First-principles data

Compound, Method, Remark, Result
amorphous Si50B30K20 oxide, r2SCAN+rVV10, a learned potential made the glass, mean Born effective charge (BEC) on boron atoms 2.18 e; mean Born effective charge (BEC) on potassium atoms 1.18 e; mean Born effective charge (BEC) on oxygen atoms -1.57 e; mean Born effective charge (BEC) on silicon atoms 3.08 e
amorphous Si41Al30La29 oxynitride with 32% N, r2SCAN+rVV10, a learned potential made the glass, mean Born effective charge (BEC) on aluminum atoms 2.68 e; mean Born effective charge (BEC) on lanthanum atoms 4.01 e; mean Born effective charge (BEC) on nitrogen atoms -2.42 e; mean Born effective charge (BEC) on oxygen atoms -2.10 e; mean Born effective charge (BEC) on silicon atoms 3.11 e
a-Sb0.43Te0.37Si0.2, r2SCAN+rVV10, a learned potential made the glass, mean Born effective charge (BEC) on antimony atoms 1.11 e; mean Born effective charge (BEC) on silicon atoms 0.95 e; mean Born effective charge (BEC) on tellurium atoms -1.78 e
amorphous As28S51Se21, r2SCAN+rVV10, a learned potential made the glass, mean Born effective charge (BEC) on arsenic atoms 1.81 e; mean Born effective charge (BEC) on sulfur atoms -0.76 e; mean Born effective charge (BEC) on selenium atoms -0.45 e
a-As0.47Se0.4Ge0.13, r2SCAN+rVV10, a learned potential made the glass, mean Born effective charge (BEC) on arsenic atoms 0.50 e; mean Born effective charge (BEC) on germanium atoms 2.24 e; mean Born effective charge (BEC) on selenium atoms -1.31 e
a-Al0.72Hf0.12Zr0.09Y0.07O1.6, r2SCAN+rVV10, a learned potential made the glass, mean Born effective charge (BEC) on aluminum atoms 2.84 e; mean Born effective charge (BEC) on hafnium atoms 4.64 e; mean Born effective charge (BEC) on oxygen atoms -2.05 e; mean Born effective charge (BEC) on yttrium atoms 3.75 e; mean Born effective charge (BEC) on zirconium atoms 4.62 e
a-Se0.41S0.31Te0.15As0.13, r2SCAN+rVV10, a learned potential made the glass, mean Born effective charge (BEC) on arsenic atoms 1.83 e; mean Born effective charge (BEC) on sulfur atoms -0.74 e; mean Born effective charge (BEC) on selenium atoms -0.40 e; mean Born effective charge (BEC) on tellurium atoms 1.05 e
a-Li2O-B2O3 (molar ratio 24.7:75.3), r2SCAN+rVV10, a learned potential made the glass, mean Born effective charge (BEC) on boron atoms 2.24 e; mean Born effective charge (BEC) on lithium atoms 1.08 e; mean Born effective charge (BEC) on oxygen atoms -1.56 e
a-Hf0.57Si0.24Mg0.19O1.81, r2SCAN+rVV10, a learned potential made the glass, mean Born effective charge (BEC) on hafnium atoms 4.84 e; mean Born effective charge (BEC) on magnesium atoms 2.18 e; mean Born effective charge (BEC) on oxygen atoms -2.20 e; mean Born effective charge (BEC) on silicon atoms 3.42 e
a-In0.4Sn0.29Ge0.19Zn0.12O1.68, r2SCAN+rVV10, a learned potential made the glass, mean Born effective charge (BEC) on germanium atoms 3.43 e; mean Born effective charge (BEC) on indium atoms 3.33 e; mean Born effective charge (BEC) on oxygen atoms -2.03 e; mean Born effective charge (BEC) on tin atoms 4.04 e; mean Born effective charge (BEC) on zinc atoms 2.22 e
a-Sn0.36Zr0.26Mg0.2Ga0.18O1.71, r2SCAN+rVV10, a learned potential made the glass, mean Born effective charge (BEC) on gallium atoms 3.05 e; mean Born effective charge (BEC) on magnesium atoms 2.15 e; mean Born effective charge (BEC) on oxygen atoms -2.16 e; mean Born effective charge (BEC) on tin atoms 4.05 e; mean Born effective charge (BEC) on zirconium atoms 4.91 e
a-Al0.52Hf0.24Zr0.16Ti0.08O1.74, r2SCAN+rVV10, a learned potential made the glass, mean Born effective charge (BEC) on aluminum atoms 2.95 e; mean Born effective charge (BEC) on hafnium atoms 4.78 e; mean Born effective charge (BEC) on oxygen atoms -2.19 e; mean Born effective charge (BEC) on titanium atoms 4.46 e; mean Born effective charge (BEC) on zirconium atoms 4.83 e